According to PBE, orthorhombic ZrTa₂Si₆ in C222 has an E_form of -0.50 eV atom⁻¹. At the LDA level, rhombohedral Ge₂Si₃C₃Sn₂ in R3m shows an E_form of 0.33 eV atom⁻¹. According to LDA, CaLa2TiO6 in P21/c (+1.5% uniaxial strain along [010], other dimensions held) has a calculated lowest direct bandgap of 3.337 eV. At the GFN1-xTB (tight binding) level, trigonal ordered MoS₁.₅Se₀.₅ in P3m1 (under biaxial strain of -3% in the (0001) plane) (remark: doubtful: it relaxed to a cell whose proportions differ from the given one's by over 8%) shows a harmonic mean of the directional hole effective masses of 1.345 m0, an E(ε) − E(0) of 19.53 meV atom⁻¹ and a mean in-plane stress (negative in compression) of -5.938 GPa.